the reaction Ir(acac)(CO)2* → Ir(acac)(CO)* + CO* on Ir(111) precovered with 2.5 acac per nm² (1.61 nm² cell, acac: acetylacetonate) was studied in rev-vdW-DF2 (remark: this method missed its lab check on clean surfaces' barriers), where its forward activation barrier from the adsorbed reactant equals 0.16 eV, its apparent activation barrier, referenced to the gas-phase reactant equals -1.32 eV and its coverage-induced shift of the transition-state energy from its clean-surface value, both relative to the gas phase equals 1.25 eV.